Compound & System & Method & Remark & Result \\
\hline
rutile GeO2 (P42/mnm) doped with Sb on 6.25% of the Ge sites (2.2×10²¹ cm⁻³) & periodic array of neutral dopants, at the undoped r2SCAN lattice, site symmetry mmm & DFT-r2SCAN & not checked against measurements & interatomic distance from Sb averaged over its first nearest neighbors (1NN) 1.966 Å; distance from Sb to its closest neighboring atom 1.963 Å; maximum nearest-neighbor (NN) distance d_max of Sb 1.971 Å; displacement Δr of Sb relative to the host lattice site 0.00 Å; average first-nearest-neighbor (1NN) distance at the host site prior to substitution 1.888 Å \\
InAs (F-43m) at a substitutional Sb doping level of 2.8×10²⁰ cm⁻³ (As-site dopant fraction x = 1.56%) & ordered array of neutral impurities with -43m local symmetry, at the pure host's r2SCAN+rVV10 lattice parameters & DFT-r2SCAN & not checked against measurements & interatomic distance from Sb averaged over its first nearest neighbors (1NN) 2.767 Å; displacement Δr of Sb relative to the host lattice site 0.00 Å; average first-nearest-neighbor (1NN) distance at the host site prior to substitution 2.634 Å \\
InAs (F-43m) with 6.25% of the As atoms replaced by Sb (1.1×10²¹ cm⁻³) & ordered array of neutral impurities with -43m local symmetry, at the pure host's r2SCAN+rVV10 lattice parameters & DFT-r2SCAN & not checked against measurements & interatomic distance from Sb averaged over its first nearest neighbors (1NN) 2.767 Å; displacement Δr of Sb relative to the host lattice site 0.00 Å; average first-nearest-neighbor (1NN) distance at the host site prior to substitution 2.634 Å \\
CdTe (F-43m) at a substitutional Sb doping level of 9.0×10²⁰ cm⁻³ (Te-site dopant fraction x = 6.25%) & ordered array of neutral impurities with -43m local symmetry, at the pure host's r2SCAN+rVV10 lattice parameters & DFT-r2SCAN & not checked against measurements & interatomic distance from Sb averaged over its first nearest neighbors (1NN) 2.748 Å; displacement Δr of Sb relative to the host lattice site 0.00 Å; average first-nearest-neighbor (1NN) distance at the host site prior to substitution 2.822 Å \\